Calculated properties

## ordered TiSe₀.₅S₀.₅ in Pmm2, orthorhombic, +3.6% biaxial strain in the (010) plane
DFT-PBE results
volume: 17.0 A^3/atom

## ordered AlP₀.₅As₀.₅ in R3m, rhombohedral
GFN1-xTB (tight binding) results
volume: 21.4 A^3/atom